First-principles data

gas-phase dissociation TaF4(OSiMe3) → TaF4 + OSiMe3 | PBE0-D3(BJ)//ωB97X-D3(BJ) (remark: not checked against measurements) | bond cleavage energy at 0 K: 5.34 eV
anatase cell of 16 TiO₂ units with 1 N and 1 F occupying O positions, lowest-energy configuration found, zero stress, space group Pmm2, ideal anatase axes a ≤ b | DFT (LDA) (remark: not checked against measurements; includes local shifts around the defects) | average polar displacement of Ti along a: 0.000 Å | mean Ti polar displacement ⟨u_b⟩: 0.000 Å | average polar displacement of Ti along c: 0.009 Å | ionic polarization calculated from formal charges: 1.8 μC cm⁻²
bare C54-phase TiSi₂(001), reaction aniline → C6H6N* + H* (by C-H scission), cell footprint 1.57 nm² | optB88-vdW//r2SCAN+rVV10 (remark: r2SCAN+rVV10 missed its lab check on barriers; includes a rearrangement of the surface; the slab has a lower form) | activation barrier relative to the adsorbed state: 1.42 eV
bare W(110), (cyclopentadienyl)tris(dimethylamido)hafnium adsorbed on a full inhibitor layer of butanoic acid (bound by nPrCOOH → C4H7O* + O* + ½ H2; 4.0 per nm²), 1.48 nm² cell | transition-state theory on optB88-vdW//r2SCAN+rVV10 (remark: not checked against measurements; with estimated vibrations) | E_a(molecular desorption, 250 °C) in the Arrhenius rate law: 1.21 eV | log10 of the first-order rate constant for molecular desorption in s⁻¹ at 150 °C: 4.6 | log10 of the first-order rate constant for molecular desorption in s⁻¹ at 250 °C: 7.4 | log10 of the first-order rate constant for molecular desorption in s⁻¹ at 350 °C: 9.3
freestanding (100)-oriented ZrO₂ thin film 4 cation layers thick, cut from the ferroelectric orthorhombic Pca2_1 phase, polar c axis, optimized in-plane lattice constants, as-cut surface areas used, unpassivated | r2SCAN+rVV10 (remark: not checked against measurements) | d_1,2 (cation layers numbered from the higher-E_vac surface): 2.525 Å | d_2,3 (cation layers numbered from the higher-E_vac surface): 2.685 Å | d_3,4 (cation layers numbered from the higher-E_vac surface): 2.599 Å
4H-SiC (space group P6₃mc), complex of an interstitial H atom and P replacing Si, quasi-cubic (k) Si site, total magnetic moment 0 μB for q = +2 and 1 μB for q = +1, metastable configuration for q = +1 | DD-r2SCAN (remark: one charge is never the lowest (negative U); it has rearranged away from the named sites; the pair isn't bound at some charges; from an extrapolated curve; such values missed their lab check) | E(q = +1, R_eq of q = +2) − E(q = +1, R_eq of q = +1): 1.06 eV
gas-phase reaction SiCl3(OMe) → SiHCl3 + HCHO | transition-state theory on ωB97M(2)//PBE0-D3(BJ) (remark: not checked against measurements) | log10 of the HPL rate constant k∞ in s⁻¹ at 200 °C: -25.5 | log10 of the HPL rate constant k∞ in s⁻¹ at 300 °C: -18.8 | log10 of the HPL rate constant k∞ in s⁻¹ at 400 °C: -14.1
F_O in amorphous In-Zn oxide (In:Zn = 1:2), O site, d(O–Zn) = 1.95, 2.03 Å and d(O–In) = 2.12, 2.51 Å in the pristine structure | DD-PBE0 (remark: a learned potential made the glass; not checked against measurements; one site in one model) | (1-/1+) defect level below the bottom of the conduction band: -0.67 eV
Pca21 La:ZrO₂ (6.25% La on the cation sublattice, 1.56% compensating V_O on the O sublattice, dopants filling adjacent (001) cation planes in sequence), Zr₃₀La₂O₆₃ supercell, cell shape and volume relaxed to zero stress | DFT-PBEsol (remark: not checked against measurements) | ⟨ε_∞⟩: 5.47
Si–Si bond cleavage by water in the Si cluster model SiH(OH)₂-SiH₃ in the aqueous phase, in neat water with 3 additional explicit waters, direct route without adduct formation | DLPNO-CCSD(T)/CBS//B3LYP-D4 plus ωB97M-V/SMD solvation (remark: this method missed its lab check; the change with temperature is unreliable) | base-10 logarithm of the per-bond Eyring rate (s⁻¹) in neat water at 80 °C: -4.4 | base-10 logarithm of the per-bond Eyring rate (s⁻¹) in neat water at 160 °C: -2.8
three-step thermal ALD of CoSi₂ with Co₂(CO)₈, SiCl₄ and H₂ pulses, in that order, on Si-terminated CoSi₂(111), doses: 10 Pa for 2 s then 100 Pa for 10 s then 100 Pa for 10 s, with 5 s purges | a mean-field microkinetic model on rev-vdW-DF2 (worse than guessing on published processes) (remark: this model missed its lab check; growth from the precursor alone may be false; the model has no sink for the precursor's carbon, so any that stays limits growth; unlimited, CVD-like growth from an endless supply of gas, off the film's composition, with solid C favoured) | net GPC (Co, 400 °C): 9.8 atoms/nm² | net GPC (Si, 400 °C): 0.031 atoms/nm²
diamond (C), Mo substitutional, defect charge -1, spin moment 1 μ_B, phonon-electron scattering not included | r2SCAN + T-matrix and Boltzmann transport (remark: this method missed its lab check on dopants that give free carriers; leaves out scattering by the defect's spin or reorientation; rough, as its electronic state depends on the k-points; the force constants are rough) | defect density threshold for 10% suppression of κ_ph at T = 300 K: 1.1e+18 cm⁻³ | defect density threshold for 50% suppression of κ_ph at T = 300 K: 1.7e+19 cm⁻³
HfCl₄ adsorbed on CH₃-terminated Si(111), with one CH₃ on each top Si atom, molecular adsorbate, areal density 0.87 nm⁻² | RPA+rSE@PBEsol//r2SCAN+rVV10 (remark: not checked against measurements) | electronic adsorption energy ΔE_ads, exothermic negative: -0.36 eV
Cu-doped Σ3 (112)[11̄0] symmetric tilt grain boundary of fcc Ir, A = 0.72 nm² per solute | RPBE (remark: the same calculation in r2SCAN missed its lab check) | segregation energy at the most stable site, relative to a substitutional site in bulk Ir (negative = favorable segregation): -0.19 eV
Hf₀.₅Zr₀.₅O₂:(V,N) in the polar Pca2₁ phase, 6.25% cation-site V and 3.12% anion-site N, cell and ions relaxed to zero stress, single Hf₁₅Zr₁₅V₂O₆₂N₂ SQS cell, single-domain state, 1 along the long axis, 3 along P measured from the fluorite phase | r2SCAN+rVV10 (remark: not checked against measurements; functionals disagree widely) | e33: -1.69 C/m2
clean Cu(111) surface, reaction HfCp(NMe2)3 → C11H22HfN3* + H* (by C-H scission; HfCp(NMe2)3 = (cyclopentadienyl)tris(dimethylamido)hafnium) at a full inhibitor layer of butyl(dimethylamino)dimethylsilane (bound by SiMe2(nBu)(NMe2) → SiC8H20N* + ½ H2; 1.3 per nm²), less one molecule per cell,, cell footprint 1.48 nm² | r2SCAN+rVV10 | d_TS(C–H), reacting atoms: 1.77 Å | d_TS(H–Cu), reacting atoms: 1.83 Å | d_TS(C–Cu), reacting atoms: 3.19 Å